Computed values

According to r2SCAN + Boltzmann transport, hcp Ru(0001) roughened by a two-layer-high mound of about one monolayer of its own atoms (101 Å² surface cell) (remark: this method missed its lab check) has a degree of diffuse electron scattering, 1 - p (0 when purely specular) of 0.842 and a (ρ_film − ρ_0)·t/2 for a thick film with two identical surfaces of 6.03 μΩ cm nm.
According to B3LYP-D4/C-PCM, the fourth transition state in the aqueous cleavage of the Si-O bond of Si(OH)F2-OSiH3 (a cluster model of SiO2) by F⁻ (6 further explicit waters, etchant at 1 mol/L, associative path; at this point: H transfer) has a Si–O distance to the leaving group of 1.859 Å and an imaginary frequency magnitude of 600 cm^-1.
According to r2SCAN+rVV10, SiH4 bound to hydroxylated monoclinic HfO2(001), areal density of bridging OH 7.6/nm² (adsorbed as the whole molecule, 0.95 per square nanometre) has an E_def(surface) of 0.01 eV, an adsorbate distortion energy of 0.01 eV, an interaction energy of adsorbate and substrate frozen in their adsorbed geometries of -0.36 eV, a ΔE_c,nl on adsorption (nonlocal dispersion term) of -0.18 eV, a ΔZPE of adsorption of 0.04 eV and a highest normal-mode wavenumber of the adsorbate in the harmonic approximation of 2263 cm^-1.
According to r2SCAN+rVV10, the ligand transfer F* + SiCl4 → Cl* + SiFCl3, which hands Cl to a top Ga atom (originally bonded to 3 F and 2 O) on surface-fluorinated β-Ga2O3(010), 11.6 F nm⁻² (surface unit cell of 1.37 nm²) (remark: the surface is metastable, as it has a lower form) has a chlorine-gallium distance in the transition-state geometry, for the bond that forms of 2.26 Å, a silicon-fluorine distance in the transition-state geometry, for the bond that forms of 1.70 Å, a r(Si-Cl) at the TS, bond broken of 2.69 Å and a lower bound on the imaginary-mode wavenumber of the transition state of 115 cm^-1.
At the LAK on r2SCAN geometries level, an In atom (neighbours O at 2.14, 2.15, 2.18, 2.33 and 2.54 Å; nearest metal Zn at 2.99 Å; 2.01 Å from the defect) with the most spin in its sphere at an O vacancy (charge +1; the missing O was bonded to 2 In and 1 Zn; nearest metals In at 2.0 Å, In at 2.0 Å, Zn at 2.2 Å, Zn at 3.1 Å and Ga at 3.1 Å) in amorphous InGaZnO4 of low density (5.24 g/cm³) (remark: not checked against measurements; a learned potential made the glass; the isotropic part lacks core polarization; this form is never the stable one in HSE06) shows a ¹¹⁵In Fermi contact hyperfine coupling of 3139 MHz, a smallest-magnitude eigenvalue of the In-115 hyperfine matrix of 3071 MHz, a ¹¹⁵In HFCC (intermediate-magnitude principal component) of 3074 MHz and a ¹¹⁵In hyperfine coupling tensor principal component (largest in magnitude) of 3273 MHz.
At the transition-state theory on ωB97M(2)//PBE0-D3(BJ) level, the gas-phase reaction GeH3(NHtBu) → GeH2 + tBuNH2 (remark: not checked against measurements) shows a log10(k∞/s⁻¹) at 200 °C of -12.3, a log10(k∞/s⁻¹) at 300 °C of -7.8 and a log10(k∞/s⁻¹) at 400 °C of -4.6.
According to HSE06-D3(BJ)//r2SCAN+rVV10, the reaction BuCCH → C6H10(HO)* (in which the surface's Si-O bond parts, with what it took from the surface in brackets; BuCCH = 1-hexyne) on a-SiO2 with an OH site density of 4.1 sites/nm² (1.45 nm² surface unit cell) (remark: not checked against measurements; one patch of a glass that a learned potential made; the slab has a lower form) has a reaction energy to the adsorbed products, relative to the separated reactants of -0.89 eV.
According to r2SCAN-D4//ωB97X-D3(BJ), cleavage of the Ge(SH)2–SH bond in gas-phase Ge(SH)3 (remark: not checked against measurements) has a dissociation energy at 0 K of 1.45 eV.
At the rev-vdW-DF2 level, the reaction Ti(N(CH3)2)3(NH2)(Cp)* → Ti(N(CH3)2)3(Cp)* + NH2* on N/Ti-terminated TiN(100) (remark: this method puts whole depositions too far uphill) shows an energy of reaction with all species adsorbed separately of 0.38 eV.
At the DFT-HSE06 level, Cu5Lu [F-43m, no. 216] (cell and coordinates from the r²SCAN meta-GGA) shows a ρ₀λ product (constant mean free path approximation) of 12.1 ×10⁻¹⁶ Ω m².
According to ωB97M-V//ωB97X-D3(BJ), the gas-phase dissociative ionization e⁻ + Zn(EtCp) → Zn + EtCp⁺ + 2 e⁻ (remark: not checked against measurements; a ground state's spin is unsure) has a thermochemical threshold E_th(0 K) of 8.48 eV.
According to r2SCAN-D4//ωB97X-D3(BJ), electron attachment to an isolated PH2(SiH3) molecule with dissociation into neutral PH2 and the SiH3⁻ anion (remark: not checked against measurements) has a thermochemical threshold E_th(0 K) of 1.55 eV.
At the B2GP-PLYP-D3(BJ)//ωB97X-D3(BJ) level, the gas-phase DEA reaction TaCl4I + e⁻ → TaCl4 + I⁻ (remark: not checked against measurements) shows a thermochemical threshold E_th(0 K) of -0.51 eV.
According to RPBE, 6-atom Ta cluster on clean W2N(001) in the tetragonal β-Mo2N structure type (lowest-energy structure found, unreacted with the surface) (remark: the same calculation in r2SCAN+rVV10 missed its lab check; a larger cell may hold a lower, longer shape; rests on an intact structure that is metastable against reacting with the surface; the surface is metastable, as it has a lower form) has an average adatom–adatom binding energy per atom of the cluster, isolated-adatom reference (positive = attractive) of 0.80 eV, a ΔE for detaching one adatom to infinite separation on the surface of 0.97 eV, an E_f/atom, referenced to the bulk metal of 0.89 eV, a binding energy per atom relative to free atoms (positive = bound) of 6.59 eV, a dissociation energy into adsorbed 4-atom and 2-atom clusters of 1.43 eV and a dissociation energy into adsorbed 3-atom and 3-atom clusters of 2.06 eV.
According to DD-RSH-CAM, Fe on Sr's site in cubic SrTiO3 [Pm-3m] (remark: this method missed its lab check on levels) has a PL band width W(300 K) for hole capture by the 0 state of 0.75 eV.
At the optB88-vdW//PBE0-D3(BJ) level, the gas-phase reaction SiBr2(CH3)2 → SiBr(CH2)(CH3) + HBr (remark: the same calculation in ωB97M-V missed its lab check on main-group barriers; the saddle lies below the separated products) shows an enthalpy of activation at 298 K for a single step of 275.5 kJ/mol.
At the scalar-relativistic r2SCAN level, an isolated pair of neutral K and As atoms (lowest electronic state found, positive if the As end is positive) shows a dipole moment function μ(R) at R = 0.5 Å of -0.96 D, a dipole moment function μ(R) at R = 0.6 Å of -1.72 D, a dipole moment function μ(R) at R = 0.7 Å of -1.86 D, a dipole moment function μ(R) at R = 0.8 Å of -3.36 D, a dipole moment function μ(R) at R = 0.9 Å of -4.35 D and a dipole moment function μ(R) at R = 1 Å of -4.53 D.
According to r2SCAN+rVV10, a reconstruction of the F-bearing fluorinated (-111) facet of m-ZrO2, after HF adsorption (4.5 molecules nm⁻²) (surface unit cell of 1.33 nm²) (remark: a rebuilt layer, which a real surface needn't reach) has an E_HOMO of the slab's top half (vs. vacuum level) of -9.11 eV and a CBM of the slab's upper half vs. vacuum of -4.71 eV.
At the HSE06 (partly with r2SCAN force constants) + T-matrix and Boltzmann transport level, tin incorporated on the arsenic sublattice (Sn_As) in aluminum arsenide (defects of charge -1, ignoring scattering from mobile carriers) (remark: the same calculation in r2SCAN missed its lab check on dopants that give free carriers; the defect's scattering is probably a little low) shows a lattice thermal conductivity at 300 K for a defect concentration of 1 × 10¹⁷ cm⁻³ of 99.8 W/(m K), a k_L (300 K, defect conc. 1e18 cm⁻³) of 97.5 W/(m K), a phonon contribution to the thermal conductivity at 300 K with 1 × 10¹⁹ defects per cm³ of 81.6 W/(m K), a κ_ph (T = 300 K, N_def = 1 × 10²⁰ cm⁻³) of 43.8 W/(m K) and a lattice thermal conductivity κ_L (300 K, 1e21 defects/cm³) of 17.5 W/(m K).
According to CCSD(T)//ωB97X-D3(BJ), gaseous CH2NH2 (name: aminomethyl radical) (remark: not checked against measurements; the ion is at best metastable) has a vertical detachment energy of the anion of 0.35 eV.
At the DFT-PBEsol level, the Σ75 (7-51)[11-2] symmetric tilt grain boundary in rock-salt TaC (remark: not checked against measurements; a lower structure may exist; may depend on the cell's size) shows a work of separation of the interface of 3.71 J/m².
According to PBE0-D3(BJ)//ωB97X-D3(BJ), gaseous MoH3 (name: molybdenum trihydride) (remark: not checked against measurements) has a VIE of 8.93 eV, an IP_ad (cation rearranges during geometry optimization) of 7.54 eV, an EA_v of 0.48 eV, an adiabatic electron affinity (AEA) of 1.11 eV and a vertical detachment energy of the anion of 1.83 eV.
According to rev-vdW-DF2, the reaction TiCpCl3* → TiCpCl2* + Cl* on Si-terminated TiSi(210) (axes b < c < a) has a breaking Ti-Cl bond distance at the TS of 3.17 Å, a transition-state imaginary-mode wavenumber with immobile slab atoms, sign dropped of 66 cm^-1, a q_Bader(ads) at the TS of -0.69 e and a zero-point energy contribution to the forward activation barrier of -0.01 eV.
At the PBEsol ΔSCF on r2SCAN+rVV10 geometries level, an N atom (in H6HfN3; bonded to 2 H and Hf; accepting an H bond from N; one of 3 alike) of the adsorbed product of the step N-HfCl(NH2)2* + NH3 → N-Hf(NH2)3* + HCl (earlier: HfCl4 binds at N-H and loses Cl as HCl, then NH3 replaces the grafted group's Cl with NH2, releasing HCl (twice)) on Si3N4(0001) (β phase, NH2: 6.0 nm⁻², NH: 6.0 nm⁻²) (adsorbed at an areal density of 0.67/nm²) (remark: its lab check passed, but had no case like this; the product may have lower forms) shows a N 1s core ionization energy (relative to the vacuum level of the surface with no adsorbate, calibrated using one experimental peak) of 401.26 eV and a XPS chemical shift of N 1s from the substrate component of 0.70 eV.
According to LAK, Heusler InAg2Li (cell and coordinates from the r²SCAN meta-GGA) has a ⟨v_F⟩ of 13.6 ×10⁵ m/s.
According to HSE06-D3(BJ)//r2SCAN+rVV10, the reaction SiH2CH3* → SiH(CH3)* + H* (decomposition of an adsorbed fragment; the group's H moves to a surface Si atom that is bonded to its site, and its Si atom bonds to a surface Si atom that is bonded to its site) at neighbouring atoms of two dimers in one row (Si-SiH2CH3 and Si-H) on otherwise adsorbate-free Si(001)-(2×1) (surface cell area 2.36 nm²) (remark: r2SCAN+rVV10 missed its lab check on barriers; a bare dimer is flat rather than buckled in some state) has a reaction barrier of 0.55 eV and an activation energy of the reverse reaction of 0.74 eV.
At the r2SCAN+rVV10 level, the reaction Si-H + H2 → Si-H + H2 of one molecule with one Si-H bond in amorphous hydrogenated silicon carbide (a-SiC:H) containing 42 at.% hydrogen (Si40C44H60 model) (at one 1.49 Å Si–H bond selected for a low transition-state energy, attacked Si coordinated by 1 H and 3 C, leaving H by 1 Si) (remark: not checked against measurements; the glass is a bond-switching model) shows a pre-reactive complex energy relative to the separated reactants (free molecule and empty glass) of -0.03 eV.
According to HSE06 on r2SCAN+rVV10 geometries, a N vacancy at the 180° domain wall on (10-10) in wurtzite AlN (zigzag inversion domain boundary IDB*, -2% biaxial strain in the basal plane, charge state +1, one defect per 92 Å² of wall area) (remark: not checked against measurements; uncorrected for its images' field, which can attract the wall) has a defect binding energy at the domain wall, where positive values favour binding of 0.257 eV and a magnitude of ΔE between the domains on either side of the wall of 0.000 eV.
According to r2SCAN ΔSCF on HSE06 geometries, a Si atom (bonded to 1 O at 1.66 Å and 3 Si at 2.29 to 2.61 Å; 1.4 Å from the defect's centre; 0.9 Å into the Si from the interface) at an O vacancy (charge 0; 0.4 Å into the Si from the interface) in a stack of SiO2 on Si(001) (model 3) (remark: atoms' shifts narrowly missed their lab check; one small model of the interface; the frozen core made Si's shifts 12% too large in test molecules) has a silicon 2p core-electron binding energy relative to its average inside the Si with the defect absent of 0.87 eV.
At the r2SCAN-D4//ωB97X-D3(BJ) level, gaseous BH2I (name: iodoborane) (remark: not checked against measurements) shows an EA_v of 0.53 eV, an adiabatic electron affinity (AEA) of 0.75 eV and a vertical detachment energy of the anion of 1.23 eV.
According to unimolecular rate theory on PBE0-D3(BJ), gaseous Cu(hfac)(cod) (10 Pa in 100 Pa of N2, cod: 1,5-cyclooctadiene, hfac: hexafluoroacetylacetonate) (remark: the same calculation in ωB97M-V missed its lab check on main-group rates; faster routes may be missing) has a log10 of an upper bound on the total one-step unimolecular decomposition rate in s⁻¹ at 100 °C of -6.2, a log10 of an upper bound on the total one-step unimolecular decomposition rate in s⁻¹ at 200 °C of -0.7, a log10 of an upper bound on the total one-step unimolecular decomposition rate in s⁻¹ at 300 °C of 2.9, a log10 of an upper bound on the total one-step unimolecular decomposition rate in s⁻¹ at 400 °C of 5.3 and a temperature at which the upper bound on the total single-step unimolecular decomposition rate constant reaches 0.01 s⁻¹ of 170 °C.
According to HSE06-D3(BJ)//r2SCAN+rVV10, the reaction Co(HCOO)* + HCOOH(g) → Co(HCOO)2* + H* (on O) at a top Co atom (originally bonded to 5 O) on clean CoO(100) (surface unit cell of 1.42 nm²) (remark: not checked against measurements; a structure isn't fully relaxed) has an energy change on ligand uptake of -0.95 eV.